{"compound": "Ag2MnTeO6", "space_group": "R3", "system": "evaluated at temperature T = 300 K", "method": "r²SCAN+U", "upper cut-off frequency enclosing 50% of the integrated spectral thermal conductivity κ(ω) for 100 nm grains [1/cm]": 112, "upper cut-off frequency enclosing 90% of the integrated spectral thermal conductivity κ(ω) for 100 nm grains [1/cm]": 323}
{"compound": "Ba10Bi7Sb3O30", "space_group": "P-1", "system": "F_O, Wyckoff 2i, x = 0.37, y = 0.57, z = 0.12, growth conditions giving the defect its lowest formation energy", "method": "r²SCAN with HSE06 band edges", "remark": "further charges may be stable", "ΔEf(q = +1) with the Fermi energy at the VBM [eV]": 0.26}
{"compound": "Sr3Ta6Si4O26", "space_group": "P-62m", "system": "Fe on Ta's site", "method": "r²SCAN with HSE06 band edges", "remark": "further charges may be stable", "(-2/-3) triple acceptor level below the conduction band [eV]": 0.42}
{"compound": "La8Rh3Ir", "space_group": "Cm", "system": "Mössbauer signal from 193Ir nuclei", "method": "r2SCAN meta-GGA", "quadrupole splitting (QS) at the Ir site [mm/s]": -2.81, "electric field gradient Vzz at Ir [×10²¹ V/m²]": -17.8, "asymmetry parameter η of the Ir EFG tensor": 0.35}
{"compound": "Na5CoO2S", "space_group": "P4/mmm", "method": "r2SCAN meta-GGA", "energy above the convex hull [meV/atom]": 0.0}
{"compound": "SrAu2P4", "space_group": "Fddd", "method": "r2SCAN meta-GGA", "electric field gradient Vzz at Au [×10²¹ V/m²]": -75.8, "asymmetry parameter η of the Au EFG tensor": 0.10}
{"compound": "SnV4Te8", "space_group": "F-43m", "method": "r²SCAN+SOC", "orbital moment μL of V with magnetisation parallel to [110] [Bohr magnetons]": -0.018}
{"compound": "Eu2Zn2P3", "space_group": "C2/m", "method": "r²SCAN+U", "Curie–Weiss θ [K]": 40}
{"compound": "MgIrGa", "space_group": "P-6m2", "method": "r2SCAN meta-GGA", "energy above the convex hull [meV/atom]": 49}
{"compound": "SrAuGe", "space_group": "P-6m2", "system": "Mössbauer signal from 197Au nuclei", "method": "r2SCAN meta-GGA", "quadrupole splitting (QS) at the Au site [mm/s]": 3.98, "electric field gradient Vzz at Au [×10²¹ V/m²]": 37.5, "asymmetry parameter η of the Au EFG tensor": 0.00}
{"compound": "Al8C3N4", "space_group": "R-3m", "system": "electron transport", "method": "r²SCAN+SOC", "remark": "The undoped crystal's own electrons and holes change the coefficient by 10 μV/K or more up to 10²¹ per cm³ at 300 K, up to 10²¹ at 600 K and up to 10²¹ at 900 K, and the second set's often at heavier doping and lower temperature too. Those values hang on the overlap, and on giving electrons and holes the same relaxation time. r2SCAN can close a real gap. HSE06 gives these bands no gap", "largest ratio of power factor to scattering time at 600 K [×10¹⁰ W/(m K² s)]": 0.060, "largest ratio of power factor to scattering time at 900 K [×10¹⁰ W/(m K² s)]": 0.37}
{"compound": "Ca3NiCu", "space_group": "P21/m", "method": "r2SCAN meta-GGA", "electric field gradient Vzz at Ni [×10²¹ V/m²]": 1.47, "asymmetry parameter η of the Ni EFG tensor": 0.36, "unsigned quadrupole coupling constant (QCC) of Ni [MHz]": 5.75, "max. NQR freq. (Ni) [MHz]": 2.93, "electric field gradient Vzz at Cu [×10²¹ V/m²]": -1.48, "asymmetry parameter η of the Cu EFG tensor": 0.19}
{"compound": "BaGa2SiSe6", "space_group": "P1", "method": "r²SCAN+rVV10", "one-dimensional rms displacement of Ba atoms at 0 K [Å]": 0.049, "one-dimensional rms displacement of Ga atoms at 0 K [Å]": 0.044, "one-dimensional rms displacement of Si atoms at 0 K [Å]": 0.049, "one-dimensional rms displacement of Se atoms at 0 K [Å]": 0.045}
{"compound": "La11Au4In9", "space_group": "Cmmm", "system": "Mössbauer signal from 197Au nuclei", "method": "r2SCAN meta-GGA", "quadrupole splitting (QS) at the Au site [mm/s]": 3.04, "electric field gradient Vzz at Au [×10²¹ V/m²]": 28.3, "asymmetry parameter η of the Au EFG tensor": 0.28}
{"compound": "CaIrO4", "space_group": "P21", "method": "r2SCAN meta-GGA", "DOS at the Fermi level [per eV per atom]": 0.089}
{"compound": "AuIn3Sn2S8", "space_group": "R3m", "method": "r2SCAN meta-GGA", "electric field gradient Vzz at Au [×10²¹ V/m²]": -5.09, "asymmetry parameter η of the Au EFG tensor": 0.00, "unsigned quadrupole coupling constant (QCC) of Au [MHz]": 67.3, "max. NQR freq. (Au) [MHz]": 33.7}
{"compound": "VRhAu", "space_group": "Cmcm", "system": "197Au Mössbauer spectrum", "method": "r2SCAN meta-GGA", "quadrupole splitting (QS) at the Au site [mm/s]": -1.75, "electric field gradient Vzz at Au [×10²¹ V/m²]": -16.0, "asymmetry parameter η of the Au EFG tensor": 0.44}
{"compound": "CrZnAl2", "space_group": "I-4m2", "method": "r²SCAN+SOC", "magnetic anisotropy energy density [MJ/m³]": -0.10, "magnetocrystalline energy [meV per magnetic atom]": -0.038}
{"compound": "BaIrB", "space_group": "Cmce", "system": "193Ir Mössbauer spectrum", "method": "r2SCAN meta-GGA", "quadrupole splitting (QS) at the Ir site [mm/s]": -8.37, "electric field gradient Vzz at Ir [×10²¹ V/m²]": -53.8, "asymmetry parameter η of the Ir EFG tensor": 0.23}
{"compound": "BaGaBi", "space_group": "P3m1", "method": "r²SCAN+rVV10", "electronic density of states N(EF) with SO coupling [per eV per atom]": 0.012}
{"compound": "FeCu4Zn5", "space_group": "P4/mmm", "method": "r²SCAN+SOC", "magnetic anisotropy energy density [MJ/m³]": 0.065, "magnetocrystalline energy [meV per magnetic atom]": 0.051, "anisotropy field Ba [T]": 0.67, "magnetic hardness parameter κ": 1.16, "upper bound on (BH)_max [kJ/m³]": 12}
{"compound": "CaGaGe", "space_group": "P63/mmc", "system": "electron transport", "method": "r²SCAN+SOC", "remark": "The undoped crystal's own electrons and holes change the coefficient by 10 μV/K or more up to 10²¹ per cm³ at 300 K, up to 10²¹ at 600 K and up to 10²¹ at 900 K, and the second set's often at heavier doping and lower temperature too. Those values hang on the overlap, and on giving electrons and holes the same relaxation time. r2SCAN can close a real gap. HSE06 gives these bands no gap", "S at carrier concentration 1e+18 cm⁻³ and T = 300 K [uV/K]": -18, "S at carrier concentration 1e+19 cm⁻³ and T = 300 K [uV/K]": -18}
{"compound": "Ba3Sc4O9", "space_group": "R-3m", "system": "Fe_Sc, 6c position, (x, y, z) = (0, 0, 0.28), growth chemical potentials minimizing the defect's E_form", "method": "r²SCAN with HSE06 band edges", "remark": "further charges may be stable", "ΔEf(q = +2) with the Fermi energy at the VBM [eV]": -2.03, "ΔEf(q = +1) with the Fermi energy at the VBM [eV]": -0.78}
{"compound": "cubic zinc sulfide (110) on rhombohedral Bi2Te2Se (0001)", "method": "r²SCAN+rVV10 with HSE06 band edges", "remark": "this method missed its lab check", "conduction band step from the substrate to the film [eV]": 2.09}